DFT results

ilmenite-type ZnGeO3 in R-3, Cr_Ge, site fraction 1/8 | r2SCAN (remark: doubtful: the run may have ended in a false, metastable or unconverged electronic or spin state) | ΔE_sub -0.4 eV
Ba2LaRuO6 in R-3, Rb substituting for Ba, 1 in 6 | r2SCAN (remark: not the ground state) | ΔE_sub 3.9 eV
hexagonal Zr3O in P6322, Br_O, site fraction 1/6 | AM05 (remark: doubtful: it includes the strain energy of another functional's geometry) | ΔE_sub 5.8 eV
1T-TiSe2, Si_Ti, site fraction 1/9 | r2SCAN+rVV10 | ΔE_sub 3.2 eV
monoclinic TiSTe in P2/m, I_Te, site fraction 1/8 | MACE-MPA-0 (machine-learned potential) (remark: doubtful: it includes the strain energy of another functional's geometry) | ΔE_sub -0.2 eV
orthorhombic AlPt6Mg5 in Immm, Fe_Pt (13-fold site), site fraction 1/12 | LDA (remark: doubtful: it includes the strain energy of another functional's geometry) | ΔE_sub 2.5 eV
Ta2W2S7Te in P3m1, V substituting for W (next to 3 S and 3 Te), 1 in 8 | PET-OMat-S (machine-learned potential) (remark: doubtful: it includes the strain energy of another functional's geometry) | ΔE_sub -0.5 eV
W2VSnS8 in Cm, Mo substituting for W (site 1 of 2), 1 in 4 | HSE06 (remark: doubtful: it includes the strain energy of another functional's geometry) | ΔE_sub -0.2 eV
tetragonal InTlCu2S4 in I-4, Cd_In, site fraction 1/4 | PET-MAD-S 1.6 (machine-learned potential) | ΔE_sub 0.3 eV
α-AlTi3C2, Cl_C, site fraction 1/16 | LDA (remark: doubtful: it includes the strain energy of another functional's geometry) | ΔE_sub 0.9 eV
hexagonal Bi2Si3O9 in P63/m, Ru_Bi, site fraction 1/4 | HSE06 (remark: doubtful: it includes the strain energy of another functional's geometry) | ΔE_sub 3.1 eV
L12 SnPd3, Mo_Sn, site fraction 1/8 | r2SCAN | ΔE_sub 2.4 eV
orthorhombic Cu2SrO2 in Fddd, Se_Cu, site fraction 1/12 | PBEsol | ΔE_sub 0.7 eV
FeIr4 in C2/m, Zn substituting for Fe, 1 in 6 | PBEsol | ΔE_sub 0.1 eV
tetragonal Cd5SeTe4 in I-4m2, P_Te (site 2 of 2), site fraction 1/12 | PBEsol (remark: doubtful: it relaxed to a cell whose proportions differ from the given one's by over 8%) | ΔE_sub 1.5 eV
orthorhombic Ta3ZrC4 in Pmmm, Sc_Zr, site fraction 1/4 | PET-MAD-S 1.6 (machine-learned potential) | ΔE_sub -0.1 eV
delafossite InCuO2, Pt_In, site fraction 1/7 | r2SCAN | ΔE_sub 4.4 eV
tetragonal Cu3Pt in I4/mmm, Li_Cu (site 2 of 2), site fraction 1/24 | PBEsol | ΔE_sub -0.5 eV
AgZn2Ga in P4/mmm, Co substituting for Zn, 1 in 16 | PET-OMat-S (machine-learned potential) | ΔE_sub 0.1 eV
Zn2Si3O8 in C2/m, H substituting for O (site 1 of 4), 1 in 24 | r2SCAN | ΔE_sub 6.3 eV
triclinic P2WO8 in P-1, S_O (site 4 of 6), site fraction 1/32 | r2SCAN (remark: doubtful: it includes the strain energy of another functional's geometry) | ΔE_sub 4.0 eV
In5GaP5As in P3m1, Sb substituting for P (site 4 of 5), 1 in 20 | LDA (remark: doubtful: it includes the strain energy of another functional's geometry) | ΔE_sub 0.7 eV
monoclinic InK3P2 in C2/c, S_P, site fraction 1/8 | PBEsol | ΔE_sub -0.8 eV
hawleyite (CdS), Ge_S, site fraction 1/16 | r2SCAN | ΔE_sub 4.2 eV
Ag4Zn in C2/m, Pt substituting for Ag, 1 in 24 | PBEsol | ΔE_sub -0.3 eV
delafossite ScCuO2 in R-3m, Ge substituting for O, 1 in 14 | PBEsol | ΔE_sub 6.9 eV
Sr3Ni4Cu4 in I-42m, Au substituting for Cu, 1 in 12 | HSE06 (remark: doubtful: it includes the strain energy of another functional's geometry) | ΔE_sub -0.9 eV
hexagonal Y5Ge3 in P63/mcm, Mg_Ge, site fraction 1/12 | MACE-MPA-0 (machine-learned potential) | ΔE_sub 2.7 eV
triclinic VTi2Ta3C6 in P-1, W_Ta (site 2 of 2), site fraction 1/6 | PET-OMAD-S (machine-learned potential) | ΔE_sub 1.4 eV
cubic TaCoSr2O6 in Fm-3m, Mn_Co, site fraction 1/4 | PBEsol (remark: doubtful) | ΔE_sub -1.8 eV
monoclinic Cr2Ca2O5 in Cm, Mg_Cr (4-fold site), site fraction 1/8 | r2SCAN+rVV10 (remark: not the ground state; doubtful: it includes the strain energy of another functional's geometry) | ΔE_sub -2.1 eV
monoclinic Pt2Ir7La3 in C2/m, Hf_La (16-fold site), site fraction 1/9 | PBEsol | ΔE_sub 0.1 eV